Crystal	Space group	Theory	States at the Fermi level per eV per atom of its element (La 5d)	States at the Fermi level per eV per atom of its element (La 4f)	States at the Fermi level per eV per atom of its element (Zr 4d)	States at the Fermi level per eV per atom of its element (Ir 5d)	States at the Fermi level per eV per atom of its element (Ge 4s)	States at the Fermi level per eV per atom of its element (Ge 4p)
La2ZrIr3Ge4	P-4m2, tetragonal	r²SCAN	0.51	0.11	0.74	0.61	0.045	0.36